Compound & System & Theory & Remark & Result \\
\hline
cleavage of the Si–Si bond in the Si cluster model Si(OH)3-SiH3 by aqueous F⁻ & with 2 extra explicit water molecules and 1 M etchant, via an associative route & ωB97M-V/SMD//B3LYP-D4 & this method missed its lab check & Gibbs free energy change from the separated reactants to the product complex at 25 °C -94.0 kJ/mol \\
clean Ru(0001) vs. amorphous HfO2 with 6.7 OH/nm² & initial uptake of MoO2Cl2 with no inhibitor, 10 Pa precursor partial pressure & transition-state theory on r2SCAN+rVV10 (no better than guessing on published processes) & this method missed its lab check on sticking probabilities; first steps on ideal surfaces, not a film's selectivity; one patch of a glass that a learned potential made; this approach missed its lab check on selectivity; uptake on Ru(0001) may be too high & log10 of the Ru(0001)/HfO2 uptake rate ratio at 250 °C 0.0; log10 of the Ru(0001)/HfO2 uptake rate ratio at 400 °C 0.0; log10 of the Ru(0001)/HfO2 uptake rate ratio at 550 °C 0.0 \\